{"formula": "tetragonal UWN₄", "sg": "P4/mmm", "case": "ε_biax = +0.5% in the (001) plane", "xc": "r²SCAN", "strain normal to the (001) plane [%]": -0.238}
{"formula": "tetragonal Co₂Pt₂PdNi", "sg": "P4mm", "case": "ε_biax = -0.75% in the (001) plane", "xc": "GGA-PBEsol", "strain normal to the (001) plane [%]": 0.858}
{"formula": "MnFeS2", "sg": "P-4m2", "case": "-1% biaxial strain in the (001) plane", "xc": "rev-vdW-DF2", "remark": "not the ground state; doubtful", "strain normal to the (001) plane [%]": 0.963}
{"formula": "IrCoAl2", "sg": "P4/mmm", "case": "+2% biaxial strain in the (001) plane", "xc": "r²SCAN", "strain normal to the (001) plane [%]": -1.311}
{"formula": "tetragonal K₂LiScBr₆", "sg": "I4/m", "case": "ε_biax = -0.75% in the (001) plane", "xc": "HSE", "strain normal to the (001) plane [%]": 0.808}
{"formula": "tetragonal Ti₄TaAl₅", "sg": "P4/mmm", "case": "ε_biax = +1.6% in the (001) plane", "xc": "r²SCAN", "strain normal to the (001) plane [%]": -1.429}
{"formula": "tetragonal FeCo₂Sn", "sg": "P4/mmm", "case": "ε_biax = +1.6% in the (001) plane", "xc": "GGA-PBEsol", "strain normal to the (001) plane [%]": -2.206}
{"formula": "TiPt5P", "sg": "P4/mmm", "case": "+1% biaxial strain in the (001) plane", "xc": "r²SCAN", "strain normal to the (001) plane [%]": -1.099}
{"formula": "tetragonal NpSi₃", "sg": "P4/mmm", "case": "ε_biax = +0.8% in the (001) plane", "xc": "GGA-PBEsol", "strain normal to the (001) plane [%]": -0.333}
{"formula": "USiS", "sg": "P4/nmm", "case": "+2.4% biaxial strain in the (001) plane", "xc": "GGA-PBEsol", "strain normal to the (001) plane [%]": -1.004}
{"formula": "Sn5Ge3O8", "sg": "P4mm", "case": "+2.4% biaxial strain in the (001) plane", "xc": "rev-vdW-DF2", "strain normal to the (001) plane [%]": -1.667}
{"formula": "tetragonal Ta₅Mn₄Ni", "sg": "P4/mmm", "case": "ε_biax = +2% in the (001) plane", "xc": "r²SCAN", "strain normal to the (001) plane [%]": -1.690}
{"formula": "tetragonal La₂Pt₂Pd₄B", "sg": "I4/mmm", "case": "ε_biax = +1% in the (001) plane", "xc": "r²SCAN", "strain normal to the (001) plane [%]": -1.192}
{"formula": "Pb2Cr3As2O2", "sg": "I-4m2", "case": "-1% biaxial strain in the (001) plane", "xc": "GGA-PBEsol", "strain normal to the (001) plane [%]": 2.097}
{"formula": "tetragonal Ta₄FeP", "sg": "P4/mcc", "case": "ε_biax = +1.2% in the (001) plane", "xc": "r²SCAN", "strain normal to the (001) plane [%]": -0.971}
{"formula": "V3B2", "sg": "P4/mbm", "case": "-1.6% biaxial strain in the (001) plane", "xc": "r²SCAN", "strain normal to the (001) plane [%]": 0.908}
{"formula": "tetragonal NbPt₃", "sg": "I4/mmm", "case": "ε_biax = +2.4% in the (001) plane", "xc": "r²SCAN", "strain normal to the (001) plane [%]": -2.641}
{"formula": "tetragonal Ti₅MoCo₄", "sg": "P4/mmm", "case": "ε_biax = +2.25% in the (001) plane", "xc": "r²SCAN", "strain normal to the (001) plane [%]": -1.440}
{"formula": "MoFe2Pt3", "sg": "P4/mmm", "case": "-1.6% biaxial strain in the (001) plane", "xc": "GGA-PBEsol", "strain normal to the (001) plane [%]": 1.536}
{"formula": "tetragonal Pd₂CuGa", "sg": "P4/mmm", "case": "ε_biax = -0.8% in the (001) plane", "xc": "r²SCAN", "strain normal to the (001) plane [%]": 1.108}
{"formula": "Hf3VCo4", "sg": "P4/mmm", "case": "+2% biaxial strain in the (001) plane", "xc": "GGA-PBEsol", "strain normal to the (001) plane [%]": -2.261}
{"formula": "tetragonal Pb₃CdSSe₃", "sg": "P4mm", "case": "ε_biax = +1% in the (001) plane", "xc": "r²SCAN", "strain normal to the (001) plane [%]": -0.294}
{"formula": "tetragonal Sc₂Pd₃Ag", "sg": "P4mm", "case": "ε_biax = +1% in the (001) plane", "xc": "r²SCAN", "strain normal to the (001) plane [%]": -1.055}
{"formula": "tetragonal NbW₆Al", "sg": "P4/mmm", "case": "ε_biax = +2.4% in the (001) plane", "xc": "r²SCAN", "strain normal to the (001) plane [%]": -2.486}
{"formula": "tetragonal Ba₂CoAuN", "sg": "P4/mmm", "case": "ε_biax = -1% in the (001) plane", "xc": "r²SCAN", "strain normal to the (001) plane [%]": 0.233}
{"formula": "tetragonal Co₄PtAl₅", "sg": "P4/mmm", "case": "ε_biax = -0.8% in the (001) plane", "xc": "r²SCAN", "strain normal to the (001) plane [%]": 0.806}
{"formula": "tetragonal Cr₅Ir", "sg": "P4/mmm", "case": "ε_biax = -3% in the (001) plane", "xc": "GGA-PBEsol", "strain normal to the (001) plane [%]": 3.711}
{"formula": "CdZn3O4", "sg": "P-4m2", "case": "-0.75% biaxial strain in the (001) plane", "xc": "HSE", "strain normal to the (001) plane [%]": 1.126}
{"formula": "tetragonal MgHfPtZn", "sg": "P4₂/mmc", "case": "ε_biax = +3.6% in the (001) plane", "xc": "r²SCAN", "strain normal to the (001) plane [%]": -5.004}
{"formula": "tetragonal Rh₄CuAl₅", "sg": "P4/mmm", "case": "ε_biax = -2.4% in the (001) plane", "xc": "r²SCAN", "strain normal to the (001) plane [%]": 2.415}
{"formula": "Pd4Cu3Ge", "sg": "I4/mmm", "case": "+2.4% biaxial strain in the (001) plane", "xc": "r²SCAN", "strain normal to the (001) plane [%]": -2.739}
{"formula": "Sn4GeTe5", "sg": "I4", "case": "+1% biaxial strain in the (001) plane", "xc": "r²SCAN", "strain normal to the (001) plane [%]": -0.015}